Simulation summary

r2SCAN+rVV10//rev-vdW-DF2 run on bond scission of adsorbed CH2CHCHCH2O that gives CH2CHCHCHO* and H* on rhodium (111) (remark: the same calculation in rev-vdW-DF2 missed its lab check; the slab's lower magnetic state isn't used) finished: forward activation barrier from the adsorbed reactant = 0.23 eV